First-principles data

Compound; Symmetry; System; Functional; Remark; Result
α-cristobalite SiO2(101) surface with 4.9 NH2/nm²; -; "band of the rock of CH3 bonded to C (the 2nd highest in wavenumber of 4 such; 3 modes per cell) at the reacting site after the step N-H* + Hf(NEtMe)4 → N-Hf(NEtMe)3* + HNEtMe, 1.6 nm² cell"; r2SCAN+rVV10; "such values missed their lab check in r2SCAN+rVV10; one of several forms of this termination; the product may have lower forms"; intensity-weighted band centre (harmonic) 1072 cm⁻¹
diamond cubic Si; Fd-3m; As on Si's site next to interstitial Cl, charge 0, Cs symmetry, local vibrational mode: the only one, mainly a stretch of Si-Cl; r2SCAN; -; "harmonic vibrational frequency 547 cm⁻¹; harmonic vibrational frequency (64-site supercell, single k-point) 551 cm⁻¹; harmonic wavenumber (³⁷Cl in place of ³⁵Cl at the defect's Cl) 542 cm-1; ω_harm (²⁸Si → ³⁰Si at one Si 2.06 Å from defect Cl) 540 cm⁻¹"